DFT results

- ZrTiSi4 (Pmma), (110) facet, 7.6 Å thick layer: TM work function 4.17 eV
- NbMoS4, Al substituting for Mo in a sheet, under +4% of biaxial strain in its plane, 25% Al: GFN1-xTB (tight binding) density of states within about 0.4 eV of the Fermi level 0.874 states/eV per atom
- AuBi (P63/mmc): HSEsol calculated band gap 0.00 eV
- Co2AlSi2 (P-3m1): DFT-LDA density of states within about 0.4 eV of the Fermi level 0.316 states/eV per atom
- Pd6Ag2Cu3 (R-3m): EAM (force field) shear modulus (Hill average) 41.60 GPa, Young's modulus (Hill average) 114.6 GPa, elastic constant C11 233.5 GPa, elastic constant C12 132.7 GPa, elastic constant C13 111.3 GPa, elastic constant C33 231.3 GPa
- SnSi6C (Cm), (010) surface, 3.6 Å film: DFT-LDA calculated smallest direct gap 0.691 eV
- Fe6CoNi5Pt2 (Amm2): EAM (force field) (remark: doubtful: the cell and its end members may not have kept one structure) energy of mixing from Fe3Co3Pt and Fe3Ni3Pt in the I4mm structure 0.005 meV/atom
- Mg5In4Al (P4/mmm), (110) facet, 8.9 Å thick layer: optB88-vdW work function 4.07 eV
- Zn6S4SeTe (Cm): HSE06 hybrid DFT calculated widest gap near the Fermi level 2.012 eV, calculated gap between filled and empty levels 2.012 eV
- Rb2ZrCl4Br2 (I4/m), (101) surface, 6.0 Å film: HSE06 hybrid DFT mean distance to the nearest neighbour 2.710 Å, distance between the film's outermost nuclei 3.213 Å, shortest distance between two atoms 2.466 Å
- Fe10SnSi (C2/m): MACE-MPA-0 (machine-learned potential) energy of formation -0.01 eV per atom
- Ti2Nb4Ni9 (Cm): HSE12 volume 13.0 Å³ per atom
- Ti2Rh (I4/mmm): r2SCAN+rVV10 density of states within about 0.4 eV of the Fermi level 0.547 states/eV per atom
- ZrHf2S (Cmcm): DFT (PBEsol) density of states within about 0.4 eV of the Fermi level 0.605 states/eV per atom, shear modulus (Hill average) 64.50 GPa, Young's modulus (Hill average) 167.2 GPa, Poisson's ratio (Hill average) 0.296, longitudinal speed of sound in a polycrystal 4.537 km/s, transverse speed of sound in a polycrystal 2.441 km/s
- Sn2Ge3SiN8 (Imm2), neutral Si(Ge) (4-fold site), 28-atom cell, chemical potentials of the pure elements: rVV10 (remark: doubtful: it includes the strain energy of another functional's geometry) defect formation energy -2.12 eV
- Co2GaGe (Fm-3m): DFT (PBEsol) bulk modulus 191 GPa